{"formula": "MgS", "sg": "F-43m", "xc": "r2SCAN+D3(BJ)", "remark": "doubtful: it includes the strain energy of another functional's geometry", "energy relative to the P42/mnm structure [meV/atom]": -25.55}